Calculations on Bi4 Cr1 La1 O32 V5 W3 in P1, No. 1 with r2SCAN+rVV10 yield a ΔH_f of -2.27 eV atom⁻¹.
Calculations on Al1 Nb1 O6 Ti1 in I4, No. 79 with DFT-r2SCAN yield a ΔH_f of -3.06 eV atom⁻¹.